Calculated properties

Q: What does transition-state theory on rev-vdW-DF2//r²SCAN+rVV10 (no better than guessing on published processes) give for the initial uptake of (benzene)(1,3-cyclohexadiene)ruthenium with no inhibitor on bare (001) face of TiSi₂ in the C54 structure versus a-SiO₂ with an areal OH density of 4.1 nm⁻² (precursor partial pressure 10 Pa) (remark: this method missed its lab check on sticking probabilities; first steps on ideal surfaces, not a film's selectivity; one patch of a glass that a learned potential made; the limits are for a further step that takes 1 s or no time; the slab has a lower form; this approach missed its lab check on selectivity; uptake on SiO2 may be too low; uptake on TiSi2(001) may be too high)?
A: The lower bound on log₁₀(r_TiSi₂(001)/r_SiO₂) at 150 °C is 2.7, the lower bound on log₁₀(r_TiSi₂(001)/r_SiO₂) at 250 °C is 3.2, the lower bound on log₁₀(r_TiSi₂(001)/r_SiO₂) at 350 °C is 3.6, the log10(r_TiSi₂(001)/r_SiO₂) upper bound (150 °C) is 6.0, the log10(r_TiSi₂(001)/r_SiO₂) upper bound (250 °C) is 8.6 and the log10(r_TiSi₂(001)/r_SiO₂) upper bound (350 °C) is 10.3.